LiScTiO4 (Imma, orthorhombic) by r2SCAN meta-GGA → E_f -3.29 eV per atom
ordered MnSe0.75S0.25 (R3m, rhombohedral) by DFT (PBE) → E_f -0.51 eV per atom
LaCuGa2 (Cmcm, orthorhombic), non-spin-polarized by r2SCAN+rVV10 → E_f -0.51 eV per atom
V7Pd (Pm-3, cubic) by DFT (PBE) → E_f -0.08 eV per atom
ZnBe2O3 (Imm2, orthorhombic) by r2SCANh → E_f -2.50 eV per atom
K4(CO3)(O2) (P21/m, monoclinic) by DFT (PBEsol) → E_f -1.51 eV per atom
V2AlB2 (Cmmm, orthorhombic) by r2SCAN meta-GGA → E_f -0.66 eV per atom
LiVF3 (R-3, rhombohedral) by r2SCAN+U → E_f -3.04 eV per atom